{"compound": "Ti2H3Br3", "space_group": "Amm2", "method": "rev-vdW-DF2", "D_calc [g/cm3]": 3.202, "average nearest-neighbour interatomic distance [angstrom]": 2.114, "unit cell dimension a [angstrom]": 5.326, "length of lattice vector b [angstrom]": 8.137, "c lattice constant [angstrom]": 8.100, "H-site bond length averaged over the 2 nearest neighbours [angstrom]": 1.870}